Calculated properties

ZrI2Cl (Ama2), Ta substituting for Zr, 1 in 8 by rVV10 -> ΔE_sub 2.73 eV
CsMnBiCl6 (P312), (11-20) facet, t_film = 3.4 Å by PBEsol+DMFT -> largest local d moment surviving at long times in the paramagnet 4.860 Bohr magnetons, largest instantaneous d-shell magnetic moment 4.874 Bohr magnetons
FrAuSe (Cmcm) by PBEsol -> formation energy -0.66 eV per atom
Sc8Hf2Zr (P-1), substitutional Ti impurity at the Sc site (TiSc) (next to 2 Hf, 9 Sc and 1 Zr), substitution level 1/24 by SOGGA11 (remark: doubtful: it includes the strain energy of another functional's geometry) -> ΔE_sub 0.24 eV